{"formula": "magnesium beryllium selenide MgBeSe2", "sg": "No. 8", "xc": "OFR2", "remark": "doubtful: it includes the strain energy of another functional's geometry", "energy of formation [eV/atom]": -1.04}
{"formula": "zirconium sulfide ZrS2", "sg": "No. 166", "xc": "optB86b-vdW", "hole mass (harmonic mean over directions) [m_e]": 0.769}
{"formula": "Ti2Nb2GaC3", "sg": "P63/mmc", "xc": "DFT-LDA", "density of states within about 0.4 eV of the Fermi level [states/eV per atom]": 0.457}
{"formula": "Si", "sg": "No. 11", "case": "(110) face, 9.7-Å-thick slab passivated with hydrogen", "xc": "HSE06 hybrid DFT", "calculated smallest direct gap [eV]": 2.086, "surface energy relative to the bulk and H2 molecules [J/m²]": 0.045, "observed": "bulk Si (diamond, Fd-3m): smallest direct gap = 3.4 eV (approximate)"}
{"formula": "Sc4C2SbP", "sg": "No. 187", "case": "point defect As(Sb), 1 out of 4", "xc": "HSE06 hybrid DFT", "density of states within about 0.4 eV of the Fermi level [states/eV per atom]": 0.177}
{"formula": "GaAl2P2Sb", "sg": "I-4m2", "case": "(100) surface, 6.0 Å film", "xc": "HLE16", "ionization energy [eV]": 5.75}
{"formula": "cobalt boride CoB", "sg": "No. 62", "case": "(110) face, 6.5 Å thin film", "xc": "DFT (PBEsol)", "mean distance to the nearest neighbour [Å]": 1.910, "distance between the film's outermost nuclei [Å]": 5.722, "shortest distance between two atoms [Å]": 1.761}
{"formula": "lithium oxide Li2O", "sg": "No. 136", "case": "(001) face, 4.6 Å thin film", "xc": "GW (G₀W₀@r2SCAN)", "calculated band gap [eV]": 5.26, "observed": "bulk Li2O (Fm-3m): band gap = 8.0 eV (single crystal)"}
{"formula": "Si7C5Ge2", "sg": "I-4m2", "case": "Bi substituting for Si (site 4 of 4), 7.14% Bi", "xc": "r2SCAN meta-GGA", "density of states within about 0.4 eV of the Fermi level [states/eV per atom]": 0.184}
{"formula": "CsLaTe2", "sg": "R-3m", "case": "neutral Te vacancy, 28-atom cell", "xc": "DFT (PBEsol)", "remark": "doubtful: the moment doesn't fit the electron count, so bands are partly filled on this k-mesh", "net spin moment of the cell [μB]": 1.161, "largest spin moment on one atom [μB]": 0.068}
{"formula": "lanthanum iron germanide La2FeGe4", "sg": "No. 38", "case": "(110) face, 7.6 Å thin film", "xc": "DFT (PBEsol)", "remark": "doubtful", "net moment [μB/atom]": 0.18}
{"formula": "barium palladium germanide BaPd4Ge4", "sg": "No. 87", "xc": "r2SCAN-L", "density of states within about 0.2 eV of the Fermi level [states/eV per atom]": 0.323}